DFT results

DFT (PBEsol) gives ordered Sn₀.₂₅Si₀.₇₅ [P-4m2] (-1.6% [100] uniaxial strain) a transverse elastic wave velocity in the polycrystal of 3.581 km/s and a θD from elastic constants of 416.4 K.
DFT (PBEsol) predicts that W₂Ta [Fmmm] has a transverse elastic wave velocity in the polycrystal of 2.517 km/s and a θD from elastic constants of 331.2 K.
PET-OMAD-S (machine-learned potential) predicts that BiY₂As [P4/mmm] has a transverse elastic wave velocity in the polycrystal of 2.353 km/s and a θD from elastic constants of 258.8 K.
DFT (PBEsol) predicts that ordered Zn₀.₇₅Cd₀.₂₅S [P-43m] has a transverse elastic wave velocity in the polycrystal of 2.512 km/s and a θD from elastic constants of 306.4 K.
DFT-LDA gives SnSr₃Te₄ [Pm-3m] a transverse elastic wave velocity in the polycrystal of 2.033 km/s and a θD from elastic constants of 208.2 K.
DFT (PBEsol) gives AlBP₂ [R3m] a transverse elastic wave velocity in the polycrystal of 5.239 km/s and a θD from elastic constants of 687.9 K.
DFT (PBEsol) gives RbK3I4 [Pm-3m] a transverse elastic wave velocity in the polycrystal of 1.331 km/s and a θD from elastic constants of 124.5 K.
DFT (PBEsol) gives ordered HgSe₀.₇₅S₀.₂₅ [P-43m] a transverse elastic wave velocity in the polycrystal of 1.343 km/s and a θD from elastic constants of 148.4 K.
PET-OMAD-S (machine-learned potential) gives MgCd3Te4 [P-43m] a transverse elastic wave velocity in the polycrystal of 1.508 km/s and a θD from elastic constants of 155.9 K.
DFT (PBEsol) predicts that Ba4Te3Se [Pm-3m] has a transverse elastic wave velocity in the polycrystal of 1.899 km/s and a θD from elastic constants of 183.4 K.
PET-OMAD-S (machine-learned potential) gives CsK2La3S6 [C2/m] a transverse elastic wave velocity in the polycrystal of 2.216 km/s and a θD from elastic constants of 238.3 K.
DFT (PBEsol) predicts that B₂NP [P-4m2] (+0.5% [001] uniaxial strain) has a transverse elastic wave velocity in the polycrystal of 8.166 km/s and a θD from elastic constants of 1301 K.
DFT (PBE) predicts that Hg4Te3Se [P-43m] has a transverse elastic wave velocity in the polycrystal of 1.289 km/s and a θD from elastic constants of 131.3 K.
DFT (PBEsol) gives hexagonal diamond Si [P63/mmc] (+3% biaxial strain in the (0001) plane) a transverse elastic wave velocity in the polycrystal of 5.135 km/s and a θD from elastic constants of 610.9 K. Experimentally, unstrained Si (Fd-3m) has a transverse speed of sound of 5.39 km/s (single crystal) and a Debye temperature of 649 K (0 K, from elastic constants).
PET-OMAD-S (machine-learned potential) gives IrPt3 [Pm-3m] a transverse elastic wave velocity in the polycrystal of 2.135 km/s and a θD from elastic constants of 291.2 K.
DFT (PBEsol) gives ordered CsI₀.₂₅Cl₀.₇₅ [Im-3m] a transverse elastic wave velocity in the polycrystal of 1.498 km/s, a θD from elastic constants of 148.2 K and a hole effective mass mh* harmonically averaged over directions of 0.825 m₀.